First-principles data

According to PBEsol, defect configuration 336503 of polar orthorhombic HfO2 in charge state +1, formed by removing 1 hafnium and 2 oxygen atoms and introducing 1 aluminum has a total energy change from the initial state of -0.11 eV.
At the PBEsol level, Si: the Si(001) surface with 1 P and 2 H added, and 2 Si removed, structure e95dd6 shows a total energy change from the initial state of -0.48 eV.